Simulation summary

Within r2SCAN shifted to the HSE06 gap + spin-orbit coupling, Bi$_{14}$Br$_{16}$Pd (space group P-1) is found to have a long-wavelength refractive index of 2.85, a high-frequency dielectric constant of 8.10, an index of refraction at 589 nm of 3.51, an optical birefringence (λ → ∞) of 0.152, a Δn at 589 nm of 0.501 and a photon energy at which the direct absorption coefficient reaches 1 μm⁻¹ of 1.38 eV.
Within r2SCAN, PtYZn$_{2}$ (space group Cmcm) is found to have a bulk resistivity times mean free path along the axis where the product is largest of 18.2 ×10⁻¹⁶ Ω m².
AlIr$_{2}$La$_{2}$ (space group Immm) was studied in r2SCAN, where its C11 equals 163 GPa, its C12 equals 64.8 GPa, its C13 equals 104 GPa, its C22 equals 167 GPa, its C23 equals 68.0 GPa and its C33 equals 137 GPa.
Ag$_{2}$CdGeSe$_{2}$Te$_{2}$ (space group C2) was studied in r2SCAN+rVV10, where its electron effective mass at 12° from the normal to the ab plane equals 0.083 m0, its electron effective mass m$_{e}$* along the b direction equals 0.084 m0 and its electron effective mass at 12° from the a axis equals 0.10 m0.
Within r2SCAN+rVV10, Ca$_{9}$N$_{2}$Sb$_{3}$ (space group P-3m1) (remark: metallic, and in good metals electrons carry most of the heat) is found to have a Pugh ratio (K/G) of 1.31, a longitudinal wave speed c$_{L}$ of 5.32 km s⁻¹, a transverse wave speed c$_{T}$ of 3.27 km s⁻¹, a Debye sound velocity v$_{D}$ of 3.61 km s⁻¹, a Debye temperature T$_{D}$ of 368 K and a theoretical minimum κ$_{L}$ of 0.78 W/mK.
Within r2SCAN+U+rVV10, Li4MnI6F (space group F-43m) is found to have a magnetic moment at the Mn site of 4.36 μ_B and a magnetic moment at the I site of -0.06 μ_B.
CrPd$_{6}$Ta (space group P4/mmm) was studied in r2SCAN, where its shear modulus G equals 87.7 GPa, its Young's modulus (Y) equals 228 GPa, its Poisson's ratio (μ) equals 0.30, its crystallographic density D$_{x}$ equals 12 g/cm3, its bulk modulus B equals 187 GPa and its universal anisotropy equals 0.40.
Within r2SCAN+rVV10, C15H13BrO5S (space group P-1) is found to have a volume of 10.1 Å3/atom.
Ca2Pd4Ga3Ge (space group P-4m2) was studied in r2SCAN, where its plasma energy ħω_p equals 4.65 eV, its Fermi velocity v$_{F}$ (rms) equals 5.46 ×10⁵ m/s, its bulk resistivity × electron mean free path equals 13.4 ×10⁻¹⁶ Ω m², its minimum plasma energy ħω_p equals 3.78 eV, its maximum plasma energy ħω_p equals 5.02 eV and its ρ$_{0λ}$ along the best axis equals 10.9 ×10⁻¹⁶ Ω m².
Within r2SCAN, AlC$_{2}$GaMo$_{4}$ (space group P-6m2) is found to have a density of electronic states at ε$_{F}$ of 0.54 per eV per atom.
Within r2SCAN, MgMoRu$_{2}$ (space group P4/mmm) is found to have a 4d-projected local density of states at the Fermi level per eV per molybdenum atom of 0.85 and a 4d-projected local density of states at the Fermi level per eV per ruthenium atom of 0.43.
Within r2SCAN + spin-orbit coupling, CuF$_{6}$Ta (space group I4/m) is found to have a SOC-induced valence-band spin splitting of 0.00 meV, a valence-band spin-splitting constant of 0.00 eV Å, a spin-orbit split-off energy of the conduction band of 0.48 eV, a spin-splitting energy ΔE (CB) of 0.00 meV and a CB spin-splitting coefficient α of 0.00 eV Å.
Within r2SCAN, Zr2PtP (space group P21/m) is found to have a bulk resistivity times mean free path along the axis where the product is largest of 46.7 ×10⁻¹⁶ Ω m².
Within r2SCAN+U, BaCoDy$_{2}$O$_{5}$ (space group Immm) is found to have a C11 of 288 GPa, a C12 of 57.0 GPa, a C13 of 115 GPa, a C22 of 285 GPa, a C23 of 73.1 GPa and a C33 of 249 GPa.
Ba$_{3}$Ge$_{4}$P$_{6}$ (space group P2$_{1}$/m) was studied in r2SCAN+rVV10, where its ∂E$_{g}$/∂p equals -22.4 meV/GPa, its calculated band gap volume deformation potential equals 1.14 eV, its calculated change in the smallest direct energy gap per unit volumetric strain equals 1.19 eV and its bulk modulus B equals 50.9 GPa.
Within r2SCAN, La$_{2}$O$_{5}$Se$_{2}$Ti$_{2}$ (space group C2/m) is found to have an E above hull of 42 meV atom⁻¹, a cohesive energy of 6.41 eV/atom and a crystallographic density D$_{x}$ of 5.36 g/cm3.
Within r2SCAN, Pt$_{2}$Sc$_{2}$Sn (space group P4/mbm) is found to have a volume of 19.0 Å3/atom.
Within r2SCAN, BiPd$_{2}$Ti (space group P4/mmm) is found to have a number of electrons in occupied 3d states per Ti atom of 2.7, a centroid of the occupied Ti 3d PDOS (E$_{F}$ = 0) of -2.49 eV, a number of electrons in occupied 4d states per Pd atom of 9.3, a centroid of the occupied Pd 4d PDOS (E$_{F}$ = 0) of -3.67 eV, a number of electrons in occupied 6s states per Bi atom of 1.9 and a centroid of the occupied Bi 6s PDOS (E$_{F}$ = 0) of -11.00 eV.
Mg$_{2}$S$_{2}$SeZn (space group Cmc2$_{1}$) was studied in r2SCAN, where its shear modulus G equals 22.9 GPa, its Young's modulus (Y) equals 61.0 GPa, its Poisson's ratio (μ) equals 0.33, its crystallographic density D$_{x}$ equals 3.13 g/cm3, its bulk modulus B equals 61.3 GPa and its universal anisotropy equals 0.12.
Within r2SCAN+rVV10, Rb2AuAs (space group Cmcm) is found to have a CBM effective mass of 0.36 m0.
Within r2SCAN, GaInSr$_{3}$ (space group Cmcm) is found to have a C44 of 17.0 GPa, a C55 of 16.1 GPa and a C66 of 18.4 GPa.
Within r2SCAN+rVV10 shifted to the HSE06 gap, Br$_{2}$CuS$_{2}$Se$_{4}$ (space group P-1) is found to have a calculated absorption threshold measured from the band-gap energy of 0.07 eV, a photon energy at which the direct absorption coefficient reaches 10 μm⁻¹ of 1.45 eV, an α$_{dir}$(589 nm) of 6.7 per μm and an ideal solar conversion efficiency of a 0.5 micron thick PV cell without phonon-assisted absorption of 30.8 %.
Within r2SCAN+U, CuF$_{12}$K$_{4}$Zn$_{3}$ (space group I4/mmm) is found to have an absolute difference between majority- and minority-spin VBM energies of 0.29 eV and an energy of the other spin channel's band edge above the conduction band minimum of 2.01 eV.
Within r2SCAN, LaMgNY$_{2}$ (space group P4/mmm) is found to have a C11 of 119 GPa, a C12 of 54.0 GPa, a C13 of 33.5 GPa, a C33 of 136 GPa, a C44 of 47.8 GPa and a C66 of 49.7 GPa.